At the DFT (PBEsol) level, KYTe2 (R3m) shows a softest optical mode frequency at q = 0 (negative if unstable) of 85.88 cm-1, an average high-frequency dielectric constant of 6.916, a directionally averaged lattice thermal conductivity κL at 300 K of 2.522 W/mK, a lattice thermal conductivity perpendicular to the c axis at 300 K of 3.046 W/mK, a phonon thermal conductivity along the c-axis at 300 K of 1.473 W/mK and an average κL at 300 K (isotopically pure) of 2.555 W/mK.
According to PBE0, Au₂RbK (P4/mmm, No. 123) has a calculated band gap Eg of 0.8 eV.
At the DFT (PBEsol) level, Cd₇S₂Te₅ (R3m, No. 160) shows a bulk modulus B of 45 GPa.
According to DFT (PBEsol), Mg4Ag3Ga (P4/mmm) has a density of states within about 0.2 eV of the Fermi energy of 0.272 states/eV per atom.
According to MACE-MPA-0+D3(BJ) (machine-learned potential), NbLu₂PO₈ (P4̄2m, No. 111) has a Debye temperature (elastic) of 330.9 K.
According to DFT (PBEsol), Mo₃Ta₂Ti (Cmm2, No. 35) has a bulk modulus B of 216 GPa.
At the rev-vdW-DF2 level, Pd₂RbCs₃Te₄ (C2, No. 5) (pressurized to 2 GPa) shows a cell volume per atom of 36 A^3/atom.
According to PET-OMat-S (machine-learned potential), In2PAs (R-3m) has a second-order elastic constant C44 of 23.78 GPa, a Poisson's ratio νH in the Hill approximation of 0.266, a HV (empirical estimate) of 3.972 GPa, a vL (polycrystal) of 4.104 km/s, a transverse elastic wave velocity in the polycrystal of 2.316 km/s and a Debye temperature (elastic) of 251.4 K.
At the mTASK level, Fe₂Sb₂O₇ (C2/m, No. 12) (remark: not the ground state) shows a magnetization M of 0.7 μB per atom.
At the PET-MAD-S 1.6 (machine-learned potential) level, Hg₃Zn₃Se₂S₄ (Cm, No. 8) shows a softest optical mode frequency at q = 0 (negative if unstable) of 20.87 cm-1.
According to rVV10, Pb₅SSe₃Te (I4mm, No. 107) (remark: doubtful: it includes the strain energy of another functional's geometry) has an E_form of -0.5 eV/atom.
According to PBEsol+DMFT, AgCu₃Br₄Cl₄ (C2/m, No. 12) has a calculated band gap Eg of 0.0 eV.
According to HSE06 hybrid DFT, Al₂GaPAs₂ (I4̄m2, No. 119) (+1% axial strain in the [001] direction) has a calculated direct band gap of 2.254 eV.
According to PET-OMAD-S (machine-learned potential), SnAg₂MgS₄ (P4̄2m, No. 111) has an E_form of -0.5 eV/atom.
According to MS2, infinite-layer CuCaO₂ (-1.6% (110) biaxial strain) has a density of states within about 0.2 eV of the Fermi energy of 0.171 states/eV per atom, an average electron speed at the Fermi level of 6.869 10⁵ m/s, a strain energy per atom of 5.330 meV per atom and a mean biaxial stress (tension positive) of -4.773 GPa.
At the HSE06 hybrid DFT level, Zn₂Cd₃Se₃STe (Cm, No. 8) shows a calculated direct band gap of 1.314 eV.